Simulation summary

PET-OMat-S (machine-learned potential) run on hexagonal WNb2C2Si (P63/mmc) finished: elastic constant C44 = 155.1 GPa, Poisson's ratio (Hill average) = 0.292, longitudinal speed of sound in a polycrystal = 6.431 km/s, transverse speed of sound in a polycrystal = 3.484 km/s, elastic Debye temperature = 493.7 K